Simulation summary

Crystal; System; Functional; Remark; Result
low-density a-InGaZnO4 (ρ = 5.53 g/cm³); "O atom (bonded to 2 In and 1 Ga; 2.69 Å from the defect) at an O vacancy holding one H (charge -1; as H on metal; the missing O was bonded to 3 In and 1 Zn; nearest metals In at 1.7 Å, Zn at 2.0 Å, In at 2.5 Å, In at 2.7 Å and In at 2.8 Å)"; r²SCAN; "such values missed their lab check; a learned potential made the glass; it may ionize in a larger cell; metals trap two of the electrons, and in HSE06 such forms are almost never as stable as charge +1"; "¹⁷O quadrupole coupling C_Q (eQV_zz/h) 4.97 MHz; electric-field-gradient (EFG) asymmetry η 0.45"
amorphous In-Ga-Zn oxide (In:Ga:Zn = 1:1:2); "O atom (bonded to 1 In, 1 Ga and 1 Zn; 2.68 Å from the defect) at an O vacancy holding one H (charge -1; as H on metal; the missing O was bonded to 1 Ga and 2 Zn; nearest metals Zn at 1.6 Å, Zn at 1.9 Å, Ga at 2.0 Å, Zn at 2.9 Å and Ga at 3.3 Å)"; LAK on r2SCAN geometries; "such values missed their lab check; a learned potential made the glass; it may ionize in a larger cell; metals trap two of the electrons, and in HSE06 such forms are almost never as stable as charge +1"; ¹⁷O quadrupole coupling C_Q (eQV_zz/h) 4.65 MHz
amorphous phase of In-Ga-Zn-O with 4:2:3 cation stoichiometry; "O atom (bonded to 4 In; 3.97 Å from the defect) at an O vacancy holding one H (charge -1; as H on metal; the missing O was bonded to 1 In, 1 Ga and 2 Zn; nearest metals In at 1.4 Å, In at 2.1 Å, In at 2.1 Å, Zn at 3.0 Å and Ga at 3.4 Å)"; r²SCAN; "such values missed their lab check; a learned potential made the glass; metals trap two of the electrons, and in HSE06 such forms are almost never as stable as charge +1"; "¹⁷O quadrupole coupling C_Q (eQV_zz/h) 2.35 MHz; electric-field-gradient (EFG) asymmetry η 0.26"
amorphous phase of In-Ga-Zn-O with 3:1:2 cation stoichiometry; "O atom (bonded to 4 In; 3.49 Å from the defect) at an O vacancy (charge +2; the missing O was bonded to 3 In and 1 Zn; nearest metals Zn at 1.9 Å, In at 2.3 Å, In at 2.4 Å, In at 2.6 Å and In at 3.4 Å)"; r²SCAN; "such values missed their lab check; a learned potential made the glass; includes a lasting rearrangement of the glass"; "¹⁷O quadrupole coupling C_Q (eQV_zz/h) -1.24 MHz; electric-field-gradient (EFG) asymmetry η 0.66"
amorphous phase of In-Ga-Zn-O with 1:1:4 cation stoichiometry; "O atom (bonded to 2 Ga and 1 Zn; 3.65 Å from the defect) at interstitial H (charge -1; as H on metal; nearest metals Ga at 1.5 Å, In at 2.3 Å, Zn at 2.5 Å, Zn at 2.5 Å and Zn at 3.1 Å)"; r²SCAN; "such values missed their lab check; a learned potential made the glass; usually not the lowest form at this charge; includes a lasting rearrangement of the glass"; "¹⁷O quadrupole coupling C_Q (eQV_zz/h) 5.38 MHz; electric-field-gradient (EFG) asymmetry η 0.31"
amorphous phase of In-Ga-Zn-O with 2:1:2 cation stoichiometry; "O atom (bonded to 2 In and 1 Ga; 3.12 Å from the defect) at an O vacancy (charge 0; the missing O was bonded to 3 In and 1 Ga; nearest metals Ga at 1.6 Å, In at 1.9 Å, In at 2.4 Å, In at 2.4 Å and Ga at 3.5 Å)"; LAK on r2SCAN geometries; "such values missed their lab check; a learned potential made the glass"; ¹⁷O quadrupole coupling C_Q (eQV_zz/h) 5.46 MHz
a-Ga-Zn-O (cation ratio Ga:Zn = 1:2); "O atom (bonded to 3 Ga; 2.50 Å from the defect) at interstitial H (charge -1; as a hydroxyl; nearest metals Ga at 2.3 Å, Ga at 2.5 Å, Ga at 2.6 Å, Zn at 3.1 Å and Zn at 3.1 Å)"; HSE06 on r2SCAN geometries; "such values missed their lab check; a learned potential made the glass; metals trap two of the electrons, and in HSE06 such forms are almost never as stable as charge +1"; ¹⁷O quadrupole coupling C_Q (eQV_zz/h) 5.87 MHz
amorphous phase of In-Ga-Zn-O with 2:1:1 cation stoichiometry; "O atom (bonded to 2 In and 1 Ga; 2.56 Å from the defect) at interstitial H (charge +1; as a hydroxyl; nearest metals In at 2.7 Å, In at 2.7 Å, In at 2.8 Å, In at 3.2 Å and Ga at 3.4 Å)"; LAK on r2SCAN geometries; "such values missed their lab check; a learned potential made the glass"; ¹⁷O quadrupole coupling C_Q (eQV_zz/h) 4.58 MHz
amorphous phase of In-Ga-Zn-O with 3:1:1 cation stoichiometry; "O atom (neighbours Ga at 1.88 Å (which has 5 O), Ga at 2.06 Å (5 O), Zn at 2.16 Å (5 O), In at 2.16 Å (5 O); 3.84 Å from the defect) at interstitial H (charge -1; as H on metal; nearest metals In at 1.8 Å, In at 2.2 Å, Ga at 2.9 Å, In at 3.0 Å and Zn at 3.7 Å)"; LAK on r2SCAN geometries; "such values missed their lab check; a learned potential made the glass; usually not the lowest form at this charge; includes a lasting rearrangement of the glass"; "¹⁷O quadrupole coupling C_Q (eQV_zz/h) 2.57 MHz; electric-field-gradient (EFG) asymmetry η 0.78"
amorphous phase of In-Ga-Zn-O with 5:1:6 cation stoichiometry; O atom (bonded to 2 In and 1 Zn at 1.90 to 2.16 Å), defect-free, quenched sample 3; r2SCAN with semicore states; "such values missed their lab check; a learned potential made the glass"; ¹⁷O quadrupole coupling C_Q (eQV_zz/h) 4.48 MHz
amorphous In-Zn oxide (In:Zn = 1:2); O atom (bonded to 4 Zn at 1.97 to 2.02 Å), defect-free, quenched sample 1; r2SCAN with semicore states; "such values missed their lab check; a learned potential made the glass"; ¹⁷O quadrupole coupling C_Q (eQV_zz/h) 2.61 MHz
am-In2O3; "O atom (bonded to 4 In; 3.19 Å from the defect) at interstitial H (charge -1; as H on metal; nearest metals In at 1.9 Å, In at 2.0 Å, In at 2.8 Å, In at 2.8 Å and In at 3.1 Å)"; r²SCAN; "such values missed their lab check; a learned potential made the glass; usually not the lowest form at this charge; includes a lasting rearrangement of the glass; the sign means little, as η is near 1"; "¹⁷O quadrupole coupling C_Q (eQV_zz/h) -2.46 MHz; electric-field-gradient (EFG) asymmetry η 0.99"
a-Ga-Zn-O (cation ratio Ga:Zn = 2:1); O atom (bonded to 2 Ga and 1 Zn at 1.82 to 2.00 Å), defect-free, quenched sample 1; r2SCAN with semicore states; "such values missed their lab check; a learned potential made the glass"; ¹⁷O quadrupole coupling C_Q (eQV_zz/h) 4.92 MHz
amorphous In-Zn oxide (In:Zn = 1:3); O atom (bonded to 4 Zn at 1.99 to 2.13 Å), defect-free, quenched sample 1; HSE06 on r2SCAN geometries; "such values missed their lab check; a learned potential made the glass; the sign means little, as η is near 1"; ¹⁷O quadrupole coupling C_Q (eQV_zz/h) 2.84 MHz
amorphous In-Ga-Zn oxide (In:Ga:Zn = 1:3:6); "O atom (bonded to 4 Zn; 3.06 Å from the defect) at an O vacancy (charge 0; the missing O was bonded to 1 Ga and 3 Zn; nearest metals Zn at 1.5 Å, Zn at 1.6 Å, Zn at 1.9 Å, Ga at 2.6 Å and Zn at 3.1 Å)"; HSE06 on r2SCAN geometries; "such values missed their lab check; a learned potential made the glass; includes a lasting rearrangement of the glass"; ¹⁷O quadrupole coupling C_Q (eQV_zz/h) -2.49 MHz
amorphous In-Zn oxide (In:Zn = 1:1); "O atom (bonded to 1 In and 3 Zn; 3.66 Å from the defect) at interstitial H (charge -1; as a hydroxyl; nearest metals Zn at 2.2 Å, Zn at 2.4 Å, In at 2.6 Å, In at 2.6 Å and In at 2.7 Å)"; LAK on r2SCAN geometries; "such values missed their lab check; a learned potential made the glass; metals trap two of the electrons, and in HSE06 such forms are almost never as stable as charge +1; includes a lasting rearrangement of the glass"; ¹⁷O quadrupole coupling C_Q (eQV_zz/h) -2.33 MHz
amorphous phase of In-Ga-Zn-O with 2:3:1 cation stoichiometry; "O atom (bonded to 3 Ga and 1 Zn; 3.50 Å from the defect) at an O vacancy (charge 0; the missing O was bonded to 1 In and 2 Ga; nearest metals Ga at 1.5 Å, Ga at 1.5 Å, In at 2.3 Å, Ga at 2.7 Å and Ga at 3.5 Å)"; r²SCAN; "such values missed their lab check; a learned potential made the glass"; "¹⁷O quadrupole coupling C_Q (eQV_zz/h) 2.63 MHz; electric-field-gradient (EFG) asymmetry η 0.67"